First-principles data

Al4SnSiTe2 (I-4, no. 82)
functional: r²SCAN
hole mass (harmonic mean over directions): 0.244 m_e

SrCaC2O6 (R-3, no. 148)
functional: r²SCAN
hole mass (harmonic mean over directions): 2.744 m_e

SrCaPd2O6 (Amm2, no. 38)
functional: LDA
hole mass (harmonic mean over directions): 2.071 m_e
energy of mixing from CaPdO3 and SrPdO3 in the Cmcm structure: 7.423 meV/atom

Mg4Ga2AsPN8 (Pm, no. 6)
functional: PBEsol
remark: doubtful
hole mass (harmonic mean over directions): 1.620 m_e

RbScSbH (P3m1, no. 156)
functional: PBEsol
remark: doubtful
hole mass (harmonic mean over directions): 1.153 m_e

Cs2InGaH4 (Amm2, no. 38)
functional: r2SCAN+D4
hole mass (harmonic mean over directions): 0.241 m_e

Hf2ZrNi4Sb4 (I-42m, no. 121)
functional: r2SCAN+rVV10
hole mass (harmonic mean over directions): 0.590 m_e

K3Sc2AlSb3H3 (R3, no. 146)
functional: PBEsol
remark: doubtful
hole mass (harmonic mean over directions): 4.652 m_e

Sr2Al3Ga5S14 (P1, no. 1)
functional: r²SCAN
remark: doubtful
hole mass (harmonic mean over directions): 1.169 m_e

Zn4SiGe3N8 (P1)
functional: PBEsol
hole mass (harmonic mean over directions): 0.625 m_e
shear modulus (Hill average): 102.7 GPa
Young's modulus (Hill average): 260.4 GPa
highest zone-centre vibration of the computed cell: 829.4 cm⁻¹
energy of mixing from ZnSiN2 and ZnGeN2 in the Pna21 structure: 3.802 meV/atom
Poisson's ratio (Hill average): 0.268

CsNbS3 (Amm2, no. 38)
functional: PBEsol
hole mass (harmonic mean over directions): 0.815 m_e
shear modulus (Hill average): 8.71 GPa
Young's modulus (Hill average): 22.49 GPa
Poisson's ratio (Hill average): 0.291
longitudinal speed of sound in a polycrystal: 2.765 km/s

Pb2CdS2Se (P3m1, no. 156)
functional: rev-vdW-DF2
hole mass (harmonic mean over directions): 0.417 m_e

RbNa2H3 (Immm, no. 71)
functional: mBEEF
hole mass (harmonic mean over directions): 1.803 m_e

PbHg2ZnS4 (R3m, no. 160)
functional: r²SCAN
hole mass (harmonic mean over directions): 0.371 m_e

Li2ZnGeS4 (I-42m, no. 121)
functional: rev-vdW-DF2
remark: doubtful
hole mass (harmonic mean over directions): 1.432 m_e

NaCaLaCl6 (P3, no. 143)
functional: HISS
remark: doubtful
hole mass (harmonic mean over directions): 2.316 m_e

Mg5S2SeTe2 (R3m, no. 160)
functional: PBEsol
hole mass (harmonic mean over directions): 0.486 m_e

Mg2Al2S3Te2 (P-3m1, no. 164)
functional: rVV10
hole mass (harmonic mean over directions): 0.344 m_e
shear modulus (Hill average): 20.15 GPa
Young's modulus (Hill average): 51.22 GPa
elastic constant C11: 85.15 GPa
elastic constant C12: 30.35 GPa

Rb2CdSnBr6 (R3, no. 146)
functional: PBEsol
hole mass (harmonic mean over directions): 0.632 m_e

SrAl2S4 (I422, no. 97)
functional: r²SCAN
hole mass (harmonic mean over directions): 1.381 m_e

In2Ga2Al2SbAs5 (P1)
functional: r²SCAN
hole mass (harmonic mean over directions): 0.145 m_e
highest zone-centre vibration of the computed cell: 355.2 cm⁻¹
energy of mixing from InGaAlAs3 and InGaAlSb3 in the Cc structure: 7.799 meV/atom

CsKCaH4 (I4mm, no. 107)
functional: r²SCAN
hole mass (harmonic mean over directions): 1.308 m_e
shear modulus (Hill average): 11.38 GPa
Young's modulus (Hill average): 28.00 GPa
elastic constant C11: 40.32 GPa
elastic constant C12: 8.31 GPa

Sc4Se3SCl4 (Fmm2)
functional: rVV10
remark: doubtful
hole mass (harmonic mean over directions): 0.591 m_e

Ca2SiSe2S2 (Cc)
functional: PBEsol
hole mass (harmonic mean over directions): 1.234 m_e
shear modulus (Hill average): 20.21 GPa
Young's modulus (Hill average): 51.65 GPa
highest zone-centre vibration of the computed cell: 524.8 cm⁻¹
energy of mixing from Ca2SiS4 and Ca2SiSe4 in the Ama2 structure: -5.008 meV/atom
Poisson's ratio (Hill average): 0.278

Ba2SrNBi (P4/mmm, no. 123)
functional: HSE06
remark: doubtful: the gap is so narrow that the bands may be inverted
hole mass (harmonic mean over directions): 0.238 m_e

LaInS3 (Pnma, no. 62)
functional: optB88-vdW
hole mass (harmonic mean over directions): 0.579 m_e

CaBO3 (P1)
functional: PBEsol
remark: doubtful
hole mass (harmonic mean over directions): 2.769 m_e

Cd3Mg3S2Se4 (P3m1, no. 156)
functional: r²SCAN
hole mass (harmonic mean over directions): 0.522 m_e

La2LuAlS6 (R3, no. 146)
functional: r²SCAN
hole mass (harmonic mean over directions): 0.576 m_e

Be4CdTe5 (I-4m2, no. 119)
functional: r²SCAN
hole mass (harmonic mean over directions): 0.343 m_e

Pb5S2Se3 (R3m, no. 160)
functional: r²SCAN
hole mass (harmonic mean over directions): 0.692 m_e

RbCsAgAu3P2 (Cm, no. 8)
functional: r²SCAN
hole mass (harmonic mean over directions): 0.373 m_e
highest zone-centre vibration of the computed cell: 437.8 cm⁻¹
energy of mixing from RbCsAu4P2 and RbCsAg4P2 in the I-4m2 structure: -4.176 meV/atom